First-principles data

## NH₃ adsorbed on the Ru(0001) surface precovered with 7.9 × 10^14 O atoms/cm², in-plane cell area 1.02 nm²
rev-vdW-DF2 results
q_ads (Bader): 0.20 e
adsorption-induced work function shift Δφ: -0.83 eV
largest harmonic frequency of the adsorbed species: 3407 1/cm

## atomic F adsorbed on α-cristobalite SiO2(101) with 4.9 F per nm², coverage of 0.61 × 10¹⁴ cm⁻²
r²SCAN+rVV10 results
remark: a bond of the surface opens
adsorbate net charge from Bader analysis: -0.86 e
change in vacuum level on adsorption: 0.04 eV
size of the Hirshfeld-partitioned spin moment on the adsorbed species: 0.00 μ_B

## NH2 adsorbed on Mo(110) precovered with 10.7 O per nm², 1.12 nm² cell
rev-vdW-DF2 results
remark: the layer has a lower arrangement that the search missed
q_ads (Bader): -0.37 e
adsorption-induced work function shift Δφ: -0.24 eV
largest harmonic frequency of the adsorbed species: 3389 1/cm

## H2 adsorbed on Si-terminated CoSi2(111) precovered with 2.0 Co(Cp) per nm², in-plane cell area 1.49 nm²
rev-vdW-DF2 results
q_ads (Bader): -0.01 e
adsorption-induced work function shift Δφ: -0.01 eV
largest harmonic frequency of the adsorbed species: 4211 1/cm